First-principles data

At the r2SCAN level, orthorhombic W2MoN5 in Cmcm shows a calculated density of 9.24 g/cm^3, a cohesive energy of the solid of 6.01 eV per atom and an electronic density of states at the Fermi level N(EF) of 0.30 per eV per atom.